First-principles data

| Crystal | Symmetry | Case | Theory | Result |
|---|---|---|---|---|
| wurtzite AlN | - | Mg-Ti pair (Mg_Al–Ti_Al), charge +1, spin 1/2, about Cs symmetry, nucleus: Al with 4 N at 1.89 Å, 2.87 Å from the atom with the most spin | HSE06 | aluminum-27 nuclear quadrupole coupling eQV_zz/h 1.08 MHz; η_EFG 0.02; spin density integrated over the atom's Voronoi cell -0.005 electrons; PAW-sphere s spin population of the atom 0.001 electrons; integrated p spin density inside the atomic PAW sphere -0.002 electrons; d-orbital spin population in the atom's PAW sphere -0.001 electrons |
| α-Al2O3 | R-3c, #167 | Ca-Y pair (Ca_Al–Y_Al), charge 0, spin 1/2, about C1 symmetry, nucleus: Al with 6 O at 1.85 to 1.98 Å, 1.87 Å from the atom with the most spin | r2SCAN on HSE06 geometries | aluminum-27 nuclear quadrupole coupling eQV_zz/h -2.16 MHz; spin density integrated over the atom's Voronoi cell -0.006 electrons |